CHGNet 0.3.0 (machine-learned potential) predicts that tetragonal SrCaCu$_2$O$_4$ (I4/mmm) (biaxially strained by -0.5% in the (001) plane) has an E$_{strain}$ of 0.615 meV/atom and an average in-plane normal stress (+ tensile, − compressive) of -1.552 GPa. HSE06@PBE predicts that AgTaO3 (Pm-3m) (-3% biaxial strain in the (001) plane, other dimensions held) has a calculated minimum direct band gap of 4.063 eV. PET-OMat-S (machine-learned potential) predicts that Ca2ZnGe3H2 (Pm) (remark: without LO-TO splitting) has a highest optical phonon frequency at Γ of 1242 cm⁻¹. DFT-PBEsol predicts that monoclinic InGaN$_2$ (Cm) (sheared by +1.8% between the [100] and [010] axes) has an electron effective mass m* of 0.06 m_0. DFT-PBE predicts that tetragonal LaLuAl$_2$O$_6$ (I$\bar{4}$2m) (uniaxial [110] strain of -2%) has an electron effective mass m* of 0.73 m_0. DFT-PBEsol predicts that tetragonal La$_2$RuAlO$_6$ (I4/m) has an E$_{form}$ of -2.81 eV atom⁻¹. DFT-PBE predicts that hexagonal Y$_2$Mn$_2$N$_3$Cl$_3$ (P$\bar{6}$m2) has an E$_{form}$ of -0.90 eV atom⁻¹. DFT-PBE gives tetragonal Pb$_2$HfTiO$_6$ (I4/m) (biaxially strained by -1.6% in the (001) plane) a calculated minimum direct band gap of 2.233 eV.